Computed values

SevenNet-l3i5 (machine-learned potential) gives tetragonal Al4CN2Se [I-42m] a B0 of 135 GPa.
PET-MAD-S 1.6 (machine-learned potential) predicts that tetragonal LiCu2SbS4 [I-42m] has a B0 of 57 GPa.
HSE predicts that triclinic KPH [P1] has a B0 of 12 GPa.
vdW-DF-cx predicts that cubic Li2PdIn [F-43m] has a B0 of 64 GPa.
PET-OMat-S (machine-learned potential) gives cubic Co4P6N12O [I-43m] (remark: not the ground state) a B0 of 151 GPa.
MACE-MPA-0 (machine-learned potential) predicts that trigonal Nb4Ta3Mo2 [P-3m1] has a B0 of 205 GPa.
GGA-PBEsol predicts that hexagonal Ti2Te [P6_3/mmc] has a B0 of 104 GPa.
PET-OMat-S (machine-learned potential) predicts that tetragonal LiAgScAlS4 [I-4] has a B0 of 47 GPa.
PET-OMat-S+D3(BJ) (machine-learned potential) gives rhombohedral krypton (Kr) [R-3m] a B0 of 4 GPa. In the lab, Kr (fcc, Fm-3m) shows a bulk modulus of 3.5 GPa.
PET-OMat-S (machine-learned potential) predicts that orthorhombic Ga2AlAs3 [C222] has a B0 of 62 GPa.
GGA-PBEsol gives tetragonal Ti2FeIr [P4/mmm] a B0 of 218 GPa.
MACE-MPA-0 (machine-learned potential) predicts that tetragonal Ag2TlO4 [I4_1/a] has a B0 of 97 GPa.